DFT results

DFT-HSE06 predicts that Pt incorporated on the Ge sublattice in rutile germanium dioxide has a ZPL of the conduction-band-to-defect transition (initial charge state +1) of 3.28 eV, a relaxation energy for electron capture in charge state +1 of 0.72 eV, an average phonon energy ⟨ħω⟩ for electron trapping at a defect of charge +1 of 92 meV, a lower bound on the HR factor for electron capture at charge +1 of 7.9, a classical barrier height Eb for radiationless electron capture at defect charge +1 of 2.27 eV and a PL peak position for radiative electron capture by the +1 charge state of 2.56 eV.